First-principles data

r²SCAN gives an O atom (bonded to 2 Ga; 2.33 Å from the defect) at an O vacancy with one H 2.5 Å away (charge -1; as H on metal; the missing O was bonded to 3 In; the metals nearest to the vacant site are In at 1.6 Å, In at 1.9 Å, In at 2.2 Å, Ga at 3.2 Å and In at 3.5 Å) in amorphous indium gallium oxide with an atomic In:Ga ratio of 1:1 (remark: such values missed their lab check; a learned potential made the glass; metals trap two of the electrons, and in HSE06 such forms are almost never as stable as charge +1) a quadrupole coupling C_Q of ¹⁷O of -6.06 MHz and a field-gradient asymmetry η of 0.77.
r²SCAN gives an O atom (bonded to 3 Ga; to 2 Ga without the defect; 3.00 Å from the defect) at interstitial H (charge +1; as a hydroxyl; nearest metals Zn at 2.5 Å, Ga at 2.6 Å, In at 2.6 Å, Ga at 2.8 Å and Ga at 2.8 Å) in amorphous In-Ga-Zn oxide (In:Ga:Zn = 1:4:1) (remark: such values missed their lab check; a learned potential made the glass; includes a lasting rearrangement of the glass) a quadrupole coupling C_Q of ¹⁷O of 6.46 MHz and a field-gradient asymmetry η of 0.20.
LAK on r2SCAN geometries predicts that an O atom (bonded to 4 In; 2.76 Å from the defect) at interstitial H (charge -1; as H on metal; nearest metals Zn at 1.7 Å, In at 2.0 Å, Zn at 2.5 Å, In at 3.1 Å and In at 3.3 Å) in amorphous indium zinc oxide with an atomic In:Zn ratio of 2:1 (remark: such values missed their lab check; a learned potential made the glass; usually not the lowest form at this charge; includes a lasting rearrangement of the glass) has a quadrupole coupling C_Q of ¹⁷O of 1.96 MHz.
r²SCAN predicts that an O atom (bonded to 1 In and 2 Ga; 3.39 Å from the defect) at an O vacancy (charge 0; the missing O was bonded to 2 In, 1 Ga and 1 Zn; nearest metals In at 1.9 Å, Ga at 2.2 Å, Zn at 2.4 Å, In at 2.8 Å and Ga at 3.5 Å) in amorphous phase of In-Ga-Zn-O with 2:3:1 cation stoichiometry (remark: such values missed their lab check; a learned potential made the glass) has a quadrupole coupling C_Q of ¹⁷O of 6.06 MHz and a field-gradient asymmetry η of 0.29.
HSE06 on r2SCAN geometries gives an O atom (bonded to 1 In and 2 Ga; 3.86 Å from the defect) at interstitial H (charge -1; as H on metal; nearest metals In at 1.8 Å, In at 1.8 Å, Ga at 3.0 Å, Ga at 3.1 Å and In at 3.3 Å) in amorphous In-Ga oxide (In:Ga = 2:1) (remark: such values missed their lab check; a learned potential made the glass; usually not the lowest form at this charge) a quadrupole coupling C_Q of ¹⁷O of 3.19 MHz.
LAK on r2SCAN geometries predicts that an O atom (bonded to 1 In, 1 Ga and 1 Zn; 3.51 Å from the defect) at an O vacancy (charge 0; the missing O was bonded to 1 Ga and 3 Zn; nearest metals Zn at 1.2 Å, Ga at 1.9 Å, Zn at 2.3 Å, Zn at 2.6 Å and Zn at 3.6 Å) in amorphous phase of In-Ga-Zn-O with 2:1:2 cation stoichiometry (remark: such values missed their lab check; a learned potential made the glass) has a quadrupole coupling C_Q of ¹⁷O of 5.01 MHz.
HSE06 on r2SCAN geometries predicts that an O atom (bonded to 2 In and 2 Ga; 3.98 Å from the defect) at interstitial H (charge -1; as H on metal; nearest metals Ga at 1.7 Å, In at 2.1 Å, In at 2.1 Å, In at 2.9 Å and Ga at 3.2 Å) in amorphous phase of In-Ga-Zn-O with 3:2:1 cation stoichiometry (remark: such values missed their lab check; a learned potential made the glass; usually not the lowest form at this charge) has a quadrupole coupling C_Q of ¹⁷O of -3.33 MHz.
HSE06 on r2SCAN geometries gives an O atom (bonded to 2 Ga and 1 Zn; 3.21 Å from the defect) at an O vacancy (charge 0; the missing O was bonded to 3 Ga; nearest metals Ga at 1.3 Å, Ga at 1.4 Å, Ga at 3.0 Å, Ga at 3.2 Å and Ga at 3.5 Å) in amorphous gallium zinc oxide with an atomic Ga:Zn ratio of 5:1 (remark: such values missed their lab check; a learned potential made the glass; includes a lasting rearrangement of the glass; the sign means little, as η is near 1) a quadrupole coupling C_Q of ¹⁷O of 5.68 MHz.